{"compound": "α-ThSi2-type LaSi2", "space_group": "I4_1/amd", "system": "r2SCAN structure", "method": "r²SCAN + Boltzmann transport with a constant mean free path", "remark": "this method missed its lab check", "initial slope dρ_H/dB of the ordinary Hall resistivity for B ∥ a at 295 K (negative if electron-like) [×10⁻¹⁰ m³/C]": -3.15, "low-field ordinary Hall coefficient R_H at 295 K for B ∥ c [×10⁻¹⁰ m³/C]": 2.10, "low-field ordinary Hall constant at 295 K, averaged over field directions (positive if hole-like) [×10⁻¹⁰ m³/C]": -1.40}
{"compound": "tetragonal CuLuAs2", "space_group": "P4/nmm", "system": "r2SCAN structure", "method": "HSE06 + Boltzmann transport with a constant mean free path", "remark": "the same calculation in r2SCAN missed its lab check; the mean Hall coefficient's sign depends on the scattering that is assumed; so anisotropic that a polycrystal's value can lie far from the mean; numerically unsure, as it hardly conducts in one direction", "initial slope dρ_H/dB of the ordinary Hall resistivity for B ∥ a at 295 K (negative if electron-like) [×10⁻¹⁰ m³/C]": -1.92, "low-field ordinary Hall coefficient R_H at 295 K for B ∥ c [×10⁻¹⁰ m³/C]": 2.29, "low-field ordinary Hall constant at 295 K, averaged over field directions (positive if hole-like) [×10⁻¹⁰ m³/C]": -0.514}
{"compound": "MoSi2-type AlAu2", "space_group": "I4/mmm", "system": "r2SCAN structure", "method": "PBEsol + Boltzmann transport with a constant mean free path", "remark": "the same calculation in r2SCAN missed its lab check; the lattice has imaginary phonons at 295 K in one or more functionals", "initial slope dρ_H/dB of the ordinary Hall resistivity for B ∥ a at 295 K (negative if electron-like) [×10⁻¹⁰ m³/C]": 1.79, "low-field ordinary Hall coefficient R_H at 295 K for B ∥ c [×10⁻¹⁰ m³/C]": 1.59, "low-field ordinary Hall constant at 295 K, averaged over field directions (positive if hole-like) [×10⁻¹⁰ m³/C]": 1.73}
{"compound": "monoclinic OsGe2", "space_group": "C2/m", "system": "r2SCAN structure, axes b < c < a", "method": "r²SCAN + Boltzmann transport with a constant relaxation time", "remark": "this method missed its lab check on Hall coefficients for a constant mean free path; its Fermi surface is small, so slight doping could change this greatly; it has a gap, or nearly one, in some functional, so may be no metal; a component's sign depends on the scattering that is assumed; so anisotropic that a polycrystal's value can lie far from the mean", "low-field ordinary Hall constant at 295 K, averaged over field directions (positive if hole-like) [×10⁻¹⁰ m³/C]": -5.96}
{"compound": "trigonal Nb2C", "space_group": "P-3m1", "system": "r2SCAN structure", "method": "LAK + Boltzmann transport with a constant mean free path", "remark": "the same calculation in r2SCAN missed its lab check; the lattice has imaginary phonons at 295 K in one or more functionals", "initial slope dρ_H/dB of the ordinary Hall resistivity for B ∥ a at 295 K (negative if electron-like) [×10⁻¹⁰ m³/C]": -17.6, "low-field ordinary Hall coefficient R_H at 295 K for B ∥ c [×10⁻¹⁰ m³/C]": -15.0, "low-field ordinary Hall constant at 295 K, averaged over field directions (positive if hole-like) [×10⁻¹⁰ m³/C]": -16.8}
{"compound": "cubic AuLi3", "space_group": "Fm-3m", "system": "r2SCAN structure", "method": "LAK + Boltzmann transport with a constant relaxation time", "remark": "the same calculation in r2SCAN missed its lab check on Hall coefficients for a constant mean free path; the lattice has imaginary phonons at 295 K in one or more functionals; the mean Hall coefficient's sign depends on the scattering that is assumed", "ordinary Hall coefficient R_0 in the weak-field limit at 295 K (negative for electron-like carriers) [×10⁻¹⁰ m³/C]": 0.801}
{"compound": "tetragonal Ir5Hf3B2", "space_group": "P4/mbm", "system": "r2SCAN structure", "method": "LAK + Boltzmann transport with a constant relaxation time", "remark": "the same calculation in r2SCAN missed its lab check on Hall coefficients for a constant mean free path; a component's sign depends on the scattering that is assumed; so anisotropic that a polycrystal's value can lie far from the mean; numerically unsure, as it hardly conducts in one direction", "initial slope dρ_H/dB of the ordinary Hall resistivity for B ∥ a at 295 K (negative if electron-like) [×10⁻¹⁰ m³/C]": 2.68, "low-field ordinary Hall coefficient R_H at 295 K for B ∥ c [×10⁻¹⁰ m³/C]": -79.9, "low-field ordinary Hall constant at 295 K, averaged over field directions (positive if hole-like) [×10⁻¹⁰ m³/C]": -24.9}
{"compound": "Nb3In", "space_group": "Pm-3n", "system": "r2SCAN structure", "method": "r²SCAN + Boltzmann transport with a constant relaxation time", "remark": "this method missed its lab check on Hall coefficients for a constant mean free path; the lattice has imaginary phonons at 295 K in one or more functionals; the mean Hall coefficient's sign depends on the scattering that is assumed", "ordinary Hall coefficient R_0 in the weak-field limit at 295 K (negative for electron-like carriers) [×10⁻¹⁰ m³/C]": 0.766}
{"compound": "cubic ordered Mg0.5Zn0.5Ag", "space_group": "Fm-3m", "system": "r2SCAN structure", "method": "r²SCAN + Boltzmann transport with a constant mean free path", "remark": "this method missed its lab check", "ordinary Hall coefficient R_0 in the weak-field limit at 295 K (negative for electron-like carriers) [×10⁻¹⁰ m³/C]": 0.557}
{"compound": "monoclinic ReGe2", "space_group": "C2/m", "system": "r2SCAN structure, axes b < c < a", "method": "LAK + Boltzmann transport with a constant mean free path", "remark": "the same calculation in r2SCAN missed its lab check; a component's sign depends on the scattering that is assumed; so anisotropic that a polycrystal's value can lie far from the mean", "low-field ordinary Hall constant at 295 K, averaged over field directions (positive if hole-like) [×10⁻¹⁰ m³/C]": 1.34}
{"compound": "tetragonal Al2Au2Sr", "space_group": "P4/nmm", "system": "r2SCAN structure", "method": "LAK + Boltzmann transport with a constant relaxation time", "remark": "the same calculation in r2SCAN missed its lab check on Hall coefficients for a constant mean free path; the mean Hall coefficient's sign depends on the scattering that is assumed; so anisotropic that a polycrystal's value can lie far from the mean", "initial slope dρ_H/dB of the ordinary Hall resistivity for B ∥ a at 295 K (negative if electron-like) [×10⁻¹⁰ m³/C]": -1.69, "low-field ordinary Hall coefficient R_H at 295 K for B ∥ c [×10⁻¹⁰ m³/C]": -0.122, "low-field ordinary Hall constant at 295 K, averaged over field directions (positive if hole-like) [×10⁻¹⁰ m³/C]": -1.17}
{"compound": "orthorhombic CoB", "space_group": "Pnma", "system": "r2SCAN structure, axes b < c < a", "method": "LAK + Boltzmann transport with a constant relaxation time", "remark": "the same calculation in r2SCAN missed its lab check on Hall coefficients for a constant mean free path; it has a gap, or nearly one, in some functional, so may be no metal", "initial slope dρ_H/dB of the ordinary Hall resistivity for B ∥ a at 295 K (negative if electron-like) [×10⁻¹⁰ m³/C]": -52.1, "ordinary R_H (B ∥ b, B → 0, 295 K) [×10⁻¹⁰ m³/C]": -60.8, "low-field ordinary Hall coefficient R_H at 295 K for B ∥ c [×10⁻¹⁰ m³/C]": 5.37, "low-field ordinary Hall constant at 295 K, averaged over field directions (positive if hole-like) [×10⁻¹⁰ m³/C]": -35.8}
{"compound": "trigonal La2PI2", "space_group": "P-3m1", "system": "r2SCAN structure", "method": "HSE06 + Boltzmann transport with a constant relaxation time", "remark": "the same calculation in r2SCAN missed its lab check on Hall coefficients for a constant mean free path; without dispersion, so weakly bound layers or chains may lie too far apart; so anisotropic that a polycrystal's value can lie far from the mean; numerically unsure, as it hardly conducts in one direction", "initial slope dρ_H/dB of the ordinary Hall resistivity for B ∥ a at 295 K (negative if electron-like) [×10⁻¹⁰ m³/C]": -3.22, "low-field ordinary Hall coefficient R_H at 295 K for B ∥ c [×10⁻¹⁰ m³/C]": -8.49, "low-field ordinary Hall constant at 295 K, averaged over field directions (positive if hole-like) [×10⁻¹⁰ m³/C]": -4.98}
{"compound": "C54 TiGe2", "system": "r2SCAN structure, axes a < b < c", "method": "PBEsol + Boltzmann transport with a constant mean free path", "remark": "the same calculation in r2SCAN missed its lab check; the mean Hall coefficient's sign depends on the scattering that is assumed", "initial slope dρ_H/dB of the ordinary Hall resistivity for B ∥ a at 295 K (negative if electron-like) [×10⁻¹⁰ m³/C]": 2.37, "ordinary R_H (B ∥ b, B → 0, 295 K) [×10⁻¹⁰ m³/C]": 1.80, "low-field ordinary Hall coefficient R_H at 295 K for B ∥ c [×10⁻¹⁰ m³/C]": 1.23, "low-field ordinary Hall constant at 295 K, averaged over field directions (positive if hole-like) [×10⁻¹⁰ m³/C]": 1.80}
{"compound": "orthorhombic Cd2PdLa", "space_group": "Cmcm", "system": "r2SCAN structure, axes a < c < b", "method": "r²SCAN with spin–orbit coupling + Boltzmann transport with a constant mean free path", "remark": "the same calculation in r2SCAN missed its lab check; a component's sign depends on the scattering that is assumed; so anisotropic that a polycrystal's value can lie far from the mean", "initial slope dρ_H/dB of the ordinary Hall resistivity for B ∥ a at 295 K (negative if electron-like) [×10⁻¹⁰ m³/C]": 1.16, "ordinary R_H (B ∥ b, B → 0, 295 K) [×10⁻¹⁰ m³/C]": 4.22, "low-field ordinary Hall coefficient R_H at 295 K for B ∥ c [×10⁻¹⁰ m³/C]": 4.23, "low-field ordinary Hall constant at 295 K, averaged over field directions (positive if hole-like) [×10⁻¹⁰ m³/C]": 3.21}
{"compound": "orthorhombic GaAu", "space_group": "Pnma", "system": "axes b < a < c", "method": "r²SCAN + Boltzmann transport with electron-phonon scattering", "remark": "this method missed its lab check on Hall coefficients for a constant mean free path; so anisotropic that a polycrystal's value can lie far from the mean; may not be converged", "initial slope dρ_H/dB of the ordinary Hall resistivity for B ∥ a at 295 K (negative if electron-like) [×10⁻¹⁰ m³/C]": 0.354, "ordinary R_H (B ∥ b, B → 0, 295 K) [×10⁻¹⁰ m³/C]": -0.652, "low-field ordinary Hall coefficient R_H at 295 K for B ∥ c [×10⁻¹⁰ m³/C]": -0.210, "low-field ordinary Hall constant at 295 K, averaged over field directions (positive if hole-like) [×10⁻¹⁰ m³/C]": -0.169, "phonon-limited Hall mobility at 295 K from direction-averaged transport coefficients [cm2/V·s]": 1.2}